Relaxed structures from a DFT study of Ni on Si's site at the Si core of the 90° Shockley partial in SiC (F-43m)

They can include metastable forms and reference structures, such as a clean host or a free molecule. Learned potentials proposed many of the starting structures, and made any amorphous part.

The defect in the dipole's cell (C288NiSi287), relaxed in r2SCAN:
576
Lattice="15.0888 -15.1411 0.0158 16.9147 15.1411 -0.0209 0 0 12.3218" pbc="T T T"
C 15.713 -12.926 0.012
Si 17.463 -12.284 0.016
C 12.054 -10.414 0.011
C 17.396 -10.397 0.009
Si 13.837 -9.776 0.011
C 8.442 -7.88 0.018
C 13.822 -7.88 0.006
C 20.928 -5.382 0.004
Si 22.701 -4.788 0.02
Si 6.607 -4.689 0.013
C 22.753 -2.902 0.021
C 27.847 -2.918 0.006
C 6.541 -2.79 0.01
Si 2.88 -2.195 0.015
C 2.627 -0.308 0.038
Si 0.818 0.322 0.007
Si 6.104 0.379 0.046
C 27.269 2.158 0.006
C 5.887 2.261 -0.005
Si 29.045 2.83 -0.005
C 12.851 4.743 -0.001
C 18.15 4.733 -0.002
C 23.548 4.683 0.028
Si 25.351 5.332 0.005
Si 14.621 5.365 -0.003
Si 19.948 5.355 0.003
C 9.342 7.235 -0.004
C 14.631 7.247 0.003
C 19.967 7.255 0.002
Si 11.105 7.847 0.017
Si 16.398 7.884 -0.002
Si 21.757 7.89 0.007
C 11.082 9.711 0.045
C 16.363 9.772 -0.005
C 21.735 9.795 -0.002
Si 12.828 10.353 0.004
Si 18.128 10.409 -0.007
C 18.035 12.299 -0.013
Si 14.472 12.907 -0.017
Ni 10.872 0.382 0.069
Si 23.543 2.756 0.064
Si 24.523 -2.325 0.169
C 25.057 -0.501 0.605
C 26.591 -0.494 1.316
Si 8.882 0.528 1.262
C 13.054 -12.935 1.548
C 14.739 -10.405 1.55
C 20.033 -10.366 1.533
Si 16.507 -9.77 1.549
C 11.129 -7.885 1.547
C 16.491 -7.884 1.544
C 21.777 -7.883 1.537
Si 18.262 -7.25 1.543
Si 23.548 -7.297 1.547
Si 12.928 -7.249 1.546
C 18.292 -5.369 1.54
C 12.963 -5.346 1.543
Si 20.067 -4.754 1.543
Si 9.361 -4.669 1.515
Si 14.77 -4.725 1.542
C 20.149 -2.87 1.536
C 14.872 -2.834 1.54
C 9.394 -2.746 1.464
Si 11.283 -2.151 1.512
Si 16.69 -2.203 1.533
C 22.171 -0.383 1.486
C 16.926 -0.318 1.519
Si 13.433 0.347 1.525
Si 18.753 0.31 1.494
Si 30.176 0.312 1.512
C 3.266 2.229 1.538
C 13.628 2.223 1.533
C 18.955 2.199 1.524
C 8.449 2.316 1.489
Si 15.413 2.848 1.532
Si 20.791 2.803 1.531
Si 4.987 2.907 1.524
Si 10.206 2.912 1.53
C 15.489 4.734 1.538
C 20.844 4.709 1.541
C 26.244 4.667 1.539
C 10.221 4.777 1.536
Si 6.699 5.401 1.51
Si 11.985 5.37 1.541
Si 17.27 5.366 1.537
C 17.289 7.258 1.539
C 22.666 7.251 1.55
Si 13.746 7.868 1.545
Si 19.07 7.891 1.54
C 13.714 9.746 1.547
C 19.042 9.788 1.536
Si 15.463 10.393 1.536
Si 20.823 10.432 1.537
C 15.373 12.28 1.524
Si 17.112 12.93 1.525
C 16.892 14.822 1.521
Si 14.816 -12.295 1.552
Si 11.131 -9.803 1.553
Si 7.543 -7.233 1.56
C 23.543 -5.448 1.556
C 7.547 -5.3 1.551
Si 25.292 -4.84 1.623
C 3.831 -2.81 1.559
Si 21.924 -2.273 1.551
Si 26.966 -2.33 1.554
Si 5.619 -2.142 1.574
C 5.359 -0.253 1.622
C 11.646 -0.27 1.637
Si 3.492 0.345 1.568
Si 26.269 2.727 1.552
Si 22.652 5.328 1.567
C 11.988 7.236 1.553
C 25.264 -2.997 1.713
C 24.383 2.107 1.655
Si 23.919 0.231 1.867
Si 8.591 -2.111 3.04
C 9.08 -0.285 2.956
C 19.543 -0.336 3.05
C 29.281 -0.336 3.012
Si 21.338 0.267 3.015
Si 27.403 0.264 2.963
Si 7.576 2.95 3.031
C 7.579 4.802 3.046
C 15.717 -12.926 3.091
Si 17.467 -12.286 3.096
C 12.051 -10.421 3.089
C 17.396 -10.402 3.089
Si 13.834 -9.781 3.088
Si 19.15 -9.759 3.083
C 8.441 -7.884 3.097
C 13.823 -7.885 3.085
C 19.132 -7.888 3.082
Si 15.608 -7.254 3.084
Si 20.896 -7.274 3.079
Si 10.236 -7.232 3.086
C 15.644 -5.364 3.08
C 20.904 -5.417 3.082
C 10.255 -5.304 3.074
Si 22.67 -4.847 3.089
Si 12.076 -4.698 3.079
Si 17.431 -4.735 3.079
Si 6.65 -4.641 3.098
C 22.676 -3.021 3.086
C 27.85 -2.904 3.101
C 12.152 -2.788 3.084
C 17.533 -2.848 3.074
C 6.644 -2.673 3.1
Si 2.87 -2.198 3.092
Si 14.012 -2.186 3.078
Si 19.323 -2.224 3.072
C 2.631 -0.306 3.091
C 14.253 -0.305 3.084
Si 0.827 0.323 3.073
Si 16.081 0.324 3.068
Si 10.838 0.351 3.145
C 11.01 2.238 3.079
C 16.274 2.211 3.069
C 21.656 2.156 3.093
C 27.244 2.163 3.065
C 5.821 2.355 3.078
Si 18.079 2.839 3.067
Si 29.034 2.819 3.061
Si 12.783 2.854 3.077
C 12.844 4.734 3.082
C 18.155 4.734 3.075
C 23.545 4.681 3.128
Si 25.351 5.327 3.087
Si 9.344 5.394 3.072
Si 14.615 5.361 3.079
Si 19.953 5.356 3.08
C 9.339 7.248 3.079
C 14.628 7.243 3.083
C 19.975 7.263 3.079
Si 11.108 7.844 3.099
Si 16.395 7.882 3.079
Si 21.77 7.903 3.086
C 11.092 9.697 3.127
C 16.36 9.77 3.076
C 21.761 9.828 3.078
Si 12.827 10.356 3.093
Si 18.125 10.406 3.074
C 18.028 12.296 3.066
Si 14.467 12.916 3.056
Si 6.012 0.507 3.232
Si 23.531 2.756 3.184
Si 24.357 -2.349 3.265
C 23.844 -0.514 3.73
Si 8.091 0.516 4.284
C 22.303 -0.503 4.401
C 26.735 -0.381 4.548
C 13.04 -12.938 4.624
Si 14.81 -12.3 4.63
C 14.735 -10.409 4.63
C 20.028 -10.362 4.634
Si 11.15 -9.781 4.63
Si 16.504 -9.773 4.629
C 11.14 -7.873 4.624
C 16.488 -7.887 4.625
C 21.777 -7.879 4.621
Si 18.259 -7.254 4.622
Si 23.547 -7.284 4.635
Si 7.543 -7.234 4.638
Si 12.934 -7.246 4.622
C 18.287 -5.376 4.621
C 23.545 -5.43 4.642
C 7.548 -5.303 4.636
C 12.969 -5.347 4.616
Si 20.06 -4.767 4.62
Si 9.363 -4.667 4.628
Si 14.773 -4.726 4.618
C 20.135 -2.893 4.616
C 3.807 -2.833 4.628
C 14.879 -2.837 4.612
C 9.399 -2.74 4.629
Si 21.906 -2.33 4.608
Si 26.961 -2.273 4.631
Si 16.693 -2.204 4.612
Si 5.573 -2.147 4.636
C 16.926 -0.318 4.605
Si 13.425 0.34 4.642
Si 18.734 0.314 4.593
Si 30.156 0.309 4.572
C 3.253 2.229 4.628
C 13.634 2.221 4.617
C 18.944 2.204 4.611
C 8.436 2.325 4.563
Si 15.419 2.846 4.612
Si 20.772 2.818 4.617
Si 26.34 2.806 4.637
Si 4.976 2.911 4.628
Si 10.192 2.91 4.606
C 15.491 4.734 4.618
C 20.837 4.719 4.625
C 26.279 4.711 4.622
C 10.213 4.773 4.61
Si 22.645 5.34 4.648
Si 6.697 5.403 4.596
Si 11.983 5.372 4.624
Si 17.272 5.364 4.617
C 11.987 7.236 4.636
C 17.288 7.255 4.618
C 22.663 7.258 4.631
Si 13.747 7.867 4.625
Si 19.068 7.885 4.62
C 13.717 9.742 4.626
C 19.036 9.779 4.614
Si 15.463 10.396 4.615
Si 20.814 10.42 4.616
C 15.371 12.287 4.603
Si 17.112 12.932 4.604
C 16.893 14.825 4.587
Si 25.302 -4.827 4.681
C 25.279 -2.975 4.738
Si 11.29 -2.149 4.654
C 5.161 -0.285 4.694
C 11.57 -0.268 4.717
Si 3.419 0.335 4.654
C 24.557 2.141 4.74
Si 24.989 0.258 4.953
C 7.819 -0.285 5.98
Si 21.511 0.259 6.044
Si 19.335 -2.221 6.148
Si 8.318 -2.14 6.102
C 14.298 -0.314 6.15
C 19.631 -0.338 6.094
C 29.365 -0.339 6.129
Si 16.093 0.323 6.143
Si 27.569 0.263 6.082
C 21.688 2.157 6.134
Si 7.584 2.939 6.111
C 7.576 4.793 6.131
Si 9.342 5.392 6.148
C 18.032 12.298 6.148
Si 14.473 12.908 6.144
C 15.709 -12.926 6.174
Si 17.458 -12.285 6.178
C 12.055 -10.414 6.172
C 17.394 -10.397 6.171
Si 13.837 -9.777 6.171
Si 19.147 -9.742 6.166
C 8.443 -7.882 6.179
C 13.823 -7.88 6.166
C 19.137 -7.869 6.164
Si 15.608 -7.252 6.165
Si 20.906 -7.253 6.161
Si 10.241 -7.241 6.166
C 15.643 -5.361 6.162
C 20.927 -5.38 6.165
C 10.272 -5.33 6.153
Si 22.7 -4.787 6.181
Si 6.6 -4.696 6.175
Si 12.09 -4.715 6.16
Si 17.431 -4.733 6.16
C 22.753 -2.901 6.182
C 27.847 -2.916 6.168
C 6.524 -2.805 6.172
C 12.196 -2.827 6.154
C 17.536 -2.844 6.154
Si 2.875 -2.196 6.177
Si 14.034 -2.196 6.155
C 2.618 -0.308 6.202
Si 0.813 0.322 6.17
Si 6.047 0.36 6.192
C 16.278 2.211 6.152
C 27.269 2.158 6.167
C 5.872 2.256 6.152
C 11.07 2.352 6.152
Si 18.078 2.842 6.151
Si 23.543 2.756 6.224
Si 29.045 2.83 6.156
Si 12.824 2.9 6.157
C 18.152 4.733 6.159
C 23.548 4.682 6.189
C 12.867 4.766 6.163
Si 25.351 5.331 6.166
Si 14.629 5.378 6.16
Si 19.949 5.354 6.164
C 9.339 7.244 6.157
C 14.636 7.256 6.164
C 19.966 7.253 6.162
Si 11.104 7.853 6.178
Si 16.4 7.888 6.159
Si 21.755 7.887 6.168
C 11.082 9.715 6.206
C 16.364 9.775 6.156
C 21.731 9.789 6.159
Si 12.828 10.355 6.165
Si 18.128 10.409 6.155
Si 24.523 -2.325 6.33
Si 10.912 0.507 6.298
C 25.057 -0.5 6.766
Si 8.815 0.51 7.333
C 26.592 -0.494 7.477
C 9.412 -2.733 7.611
C 22.169 -0.382 7.647
C 8.447 2.324 7.63
C 13.055 -12.935 7.71
Si 14.816 -12.294 7.715
C 14.739 -10.404 7.712
C 20.031 -10.368 7.695
Si 11.132 -9.803 7.714
Si 16.507 -9.77 7.711
C 11.13 -7.886 7.709
C 16.491 -7.883 7.706
C 21.775 -7.88 7.699
Si 12.93 -7.252 7.709
Si 23.546 -7.294 7.711
Si 7.545 -7.231 7.721
Si 18.261 -7.249 7.705
C 12.966 -5.35 7.706
C 18.291 -5.367 7.702
C 23.543 -5.446 7.719
C 7.551 -5.298 7.71
Si 20.066 -4.753 7.704
Si 9.368 -4.66 7.67
Si 14.772 -4.727 7.703
C 20.148 -2.868 7.697
C 3.826 -2.813 7.72
C 14.879 -2.836 7.701
Si 21.923 -2.273 7.712
Si 26.966 -2.33 7.715
Si 16.696 -2.202 7.694
Si 5.611 -2.145 7.735
Si 11.341 -2.146 7.678
C 11.765 -0.3 7.715
C 16.942 -0.317 7.676
Si 3.486 0.343 7.735
Si 13.508 0.327 7.707
Si 18.762 0.311 7.653
Si 30.178 0.312 7.676
C 3.261 2.228 7.7
C 13.65 2.22 7.693
C 18.961 2.2 7.685
Si 26.269 2.727 7.713
Si 15.426 2.85 7.696
Si 20.794 2.804 7.692
Si 4.983 2.902 7.685
Si 10.199 2.952 7.679
C 15.495 4.737 7.699
C 20.846 4.71 7.702
C 26.244 4.667 7.701
C 10.218 4.8 7.696
Si 22.653 5.329 7.728
Si 6.695 5.405 7.671
Si 11.989 5.382 7.702
Si 17.274 5.368 7.699
C 11.989 7.245 7.715
C 17.291 7.26 7.7
C 22.667 7.253 7.711
Si 13.748 7.873 7.706
Si 19.071 7.891 7.701
C 13.715 9.75 7.708
C 19.041 9.787 7.697
Si 15.464 10.396 7.697
Si 20.821 10.431 7.698
C 15.373 12.281 7.686
Si 17.112 12.931 7.688
C 16.894 14.822 7.687
Si 25.292 -4.839 7.785
C 5.34 -0.258 7.79
C 24.383 2.107 7.816
C 25.264 -2.996 7.875
Si 23.919 0.232 8.028
C 9.108 -0.276 9.047
Si 27.403 0.265 9.125
Si 19.151 -9.761 9.245
C 13.823 -7.885 9.248
C 19.132 -7.888 9.244
Si 15.607 -7.254 9.246
Si 20.896 -7.274 9.242
Si 10.237 -7.229 9.246
C 15.644 -5.363 9.243
C 20.903 -5.416 9.244
C 10.258 -5.301 9.232
Si 12.08 -4.698 9.246
Si 17.43 -4.733 9.242
C 22.676 -3.02 9.248
C 12.166 -2.799 9.247
C 17.532 -2.846 9.237
Si 14.027 -2.181 9.243
Si 19.323 -2.222 9.235
Si 8.606 -2.1 9.183
C 19.544 -0.334 9.214
C 29.281 -0.336 9.174
Si 0.832 0.324 9.24
Si 10.89 0.345 9.212
Si 16.109 0.323 9.235
Si 21.338 0.268 9.177
C 11.017 2.238 9.199
C 16.287 2.213 9.232
C 27.244 2.164 9.226
C 5.826 2.346 9.235
Si 18.085 2.841 9.23
Si 29.034 2.82 9.223
Si 12.79 2.855 9.227
Si 7.576 2.951 9.176
C 12.846 4.736 9.238
C 18.158 4.736 9.237
C 7.578 4.804 9.203
Si 25.352 5.329 9.248
Si 9.342 5.395 9.233
Si 14.618 5.363 9.238
Si 19.956 5.358 9.242
C 9.339 7.25 9.243
C 14.629 7.245 9.243
C 19.977 7.265 9.24
Si 16.396 7.883 9.24
Si 21.772 7.906 9.246
C 16.361 9.771 9.237
C 21.764 9.83 9.238
Si 18.126 10.407 9.235
C 18.03 12.297 9.228
Si 14.467 12.916 9.218
C 15.719 -12.926 9.255
Si 17.469 -12.287 9.26
C 12.051 -10.421 9.251
C 17.397 -10.402 9.251
Si 13.834 -9.78 9.25
C 8.442 -7.883 9.258
Si 22.67 -4.847 9.252
Si 6.654 -4.637 9.256
C 27.85 -2.904 9.263
C 6.65 -2.67 9.255
Si 2.873 -2.197 9.255
C 2.641 -0.306 9.264
C 14.316 -0.304 9.254
C 21.657 2.157 9.255
Si 23.532 2.757 9.345
C 23.545 4.682 9.289
Si 11.108 7.845 9.261
C 11.092 9.698 9.289
Si 12.827 10.357 9.254
Si 24.357 -2.349 9.427
Si 6.041 0.497 9.389
C 23.844 -0.514 9.891
Si 8.157 0.517 10.418
C 22.303 -0.503 10.563
C 26.734 -0.381 10.709
Si 30.156 0.309 10.734
C 8.431 2.329 10.704
Si 10.191 2.871 10.739
C 16.894 14.824 10.75
C 13.04 -12.938 10.785
Si 14.811 -12.3 10.792
C 14.735 -10.408 10.792
C 20.033 -10.365 10.795
Si 11.149 -9.78 10.792
Si 16.505 -9.773 10.79
C 11.14 -7.871 10.785
C 16.488 -7.886 10.787
C 21.779 -7.881 10.783
Si 18.259 -7.254 10.783
Si 23.548 -7.287 10.798
Si 7.544 -7.231 10.799
Si 12.934 -7.244 10.786
C 18.286 -5.375 10.782
C 23.545 -5.431 10.804
C 7.551 -5.298 10.795
C 12.969 -5.346 10.782
Si 20.06 -4.767 10.782
Si 25.301 -4.828 10.843
Si 9.367 -4.66 10.784
Si 14.773 -4.724 10.782
C 20.134 -2.893 10.779
C 3.817 -2.827 10.789
C 14.879 -2.836 10.782
C 9.405 -2.732 10.781
Si 21.906 -2.33 10.77
Si 26.96 -2.273 10.792
Si 16.693 -2.201 10.778
Si 5.589 -2.146 10.796
Si 11.293 -2.123 10.802
C 16.933 -0.317 10.779
C 11.637 -0.243 10.752
Si 3.446 0.337 10.823
Si 13.429 0.345 10.782
Si 18.737 0.315 10.761
C 3.264 2.229 10.791
C 13.637 2.223 10.767
C 18.946 2.205 10.775
Si 15.419 2.847 10.77
Si 20.773 2.819 10.78
Si 26.339 2.807 10.799
Si 4.988 2.909 10.787
C 15.491 4.734 10.777
C 20.838 4.72 10.787
C 26.279 4.712 10.783
C 10.216 4.754 10.767
Si 22.646 5.341 10.81
Si 6.702 5.399 10.758
Si 11.98 5.362 10.781
Si 17.272 5.365 10.777
C 11.986 7.23 10.796
C 17.289 7.256 10.779
C 22.664 7.26 10.792
Si 13.746 7.863 10.785
Si 19.07 7.887 10.78
C 13.717 9.739 10.787
C 19.04 9.782 10.775
Si 15.463 10.395 10.776
Si 20.819 10.424 10.776
C 15.372 12.286 10.764
Si 17.113 12.932 10.765
C 25.279 -2.976 10.899
C 5.21 -0.28 10.872
C 24.557 2.141 10.901
Si 24.988 0.258 11.114
C 7.961 -0.263 12.168
Si 21.51 0.259 12.207
Si 27.568 0.263 12.243
Si 19.149 -9.742 12.326
C 19.137 -7.869 12.324
Si 15.608 -7.252 12.327
Si 20.907 -7.255 12.322
Si 10.24 -7.238 12.326
C 15.643 -5.361 12.324
C 10.269 -5.325 12.314
Si 12.085 -4.704 12.32
Si 17.431 -4.733 12.322
C 12.178 -2.807 12.319
C 17.536 -2.844 12.318
Si 14.021 -2.187 12.319
Si 19.334 -2.221 12.311
Si 8.344 -2.139 12.266
C 14.27 -0.307 12.316
C 19.63 -0.338 12.26
C 29.363 -0.34 12.289
Si 16.075 0.322 12.309
C 16.27 2.211 12.315
C 21.688 2.157 12.297
C 11.029 2.311 12.298
Si 18.073 2.841 12.312
Si 7.602 2.933 12.269
Si 12.8 2.862 12.305
C 7.584 4.787 12.293
Si 9.35 5.377 12.308
